DFT (PBE) gives BaNi2PAs (space group P4mm, tetragonal) (no spin) (remark: doubtful) an electronic density of states near the Fermi level (within about 0.4 eV) of 0.709 states/eV per atom.
DFT (PBEsol) gives LiSr2Ge3 (space group Pnnm) (-3% uniaxial strain along [010]) an electronic density of states near the Fermi level (within about 0.4 eV) of 0.250 states/eV per atom, a strain energy of 5.780 meV/atom and a stress along the uniaxial loading direction (positive for tension) of -2.589 GPa.
DFT-LDA predicts that SbBP2 (space group P3m1) (at 1.5 GPa) has an electronic density of states near the Fermi level (within about 0.4 eV) of 0.280 states/eV per atom.
PBE+SOC predicts that TaHf5C4Si2 (space group P-3m1, trigonal) has an electronic density of states near the Fermi level (within about 0.4 eV) of 0.260 states/eV per atom.
GFN1-xTB (tight binding) predicts that NbWMo2Se8 (space group P3m1) (-3% biaxial strain in the (0001) plane) has an electronic density of states near the Fermi level (within about 0.4 eV) of 0.299 states/eV per atom, a strain energy of 17.36 meV/atom and a ⟨σ_∥⟩ (tension positive) of -5.103 GPa.
PW91 predicts that pyrite-type palladium diantimonide has an electronic density of states near the Fermi level (within about 0.4 eV) of 0.380 states/eV per atom.
GFN1-xTB (tight binding) predicts that WMo2ReS8 (space group Pmm2) (+1.5% uniaxial strain along [001], other dimensions held) (remark: doubtful: it relaxed to a cell whose proportions differ from the given one's by over 8%) has an electronic density of states near the Fermi level (within about 0.4 eV) of 0.218 states/eV per atom, a strain energy of 1.550 meV/atom and a stress along the uniaxial loading direction (positive for tension) of 1.972 GPa.
revPBE gives PdNi (space group Pmmn, orthorhombic) (spins alternating (010) planes) (remark: doubtful) an electronic density of states near the Fermi level (within about 0.4 eV) of 1.898 states/eV per atom.
r²SCAN+rVV10 predicts that HfZrMoN3 (space group P3m1, trigonal) (+2.4% biaxial strain in the (0001) plane) has an electronic density of states near the Fermi level (within about 0.4 eV) of 0.406 states/eV per atom.
DFT (PBEsol) predicts that Hf3WO8 (space group Pmmm) (+3% biaxial strain in the (001) plane, other dimensions held) (remark: doubtful: the average over energy may be far from the value at the Fermi level itself, and can even change the other way) has an electronic density of states near the Fermi level (within about 0.4 eV) of 0.416 states/eV per atom.
vdW-DF-cx gives ordered PtGe0.125Si0.875 (space group Pm, monoclinic) (+2.4% biaxial strain in the (001) plane, other dimensions held) an electronic density of states near the Fermi level (within about 0.4 eV) of 0.280 states/eV per atom.
PBE+D3(BJ) gives Ta2WMoSe8 (space group P3m1, trigonal) an electronic density of states near the Fermi level (within about 0.4 eV) of 0.352 states/eV per atom.